We ran rev-vdW-DF2 on the band of the Mo-O stretch of O bonded to Mo and two Ru (one mode per cell) at the reacting site after the step MoO2Cl2 → MoO2Cl* + Cl* on p(2×2)-O on Ru(0001) at a quarter monolayer in hcp hollows (cell area 1.0 nm²) (remark: such values missed their lab check in r2SCAN+rVV10; the product may have lower forms) and found that its harmonic wavenumber is 520 cm-1. When I on Sb's site in zinc-blende GaSb [F-43m] is calculated with r²SCAN+rVV10 with HSE06 band edges (remark: an unsure finite-size correction; not converged with the cell's size; spin-orbit coupling matters here, and is left out; a charge may not be stable), the transition level above valence band (+2/+1) is 0.73 eV, the transition level below conduction band (+2/+1) is 0.15 eV, the transition level above valence band (+1/0) is 0.74 eV and the transition level below conduction band (+1/0) is 0.14 eV.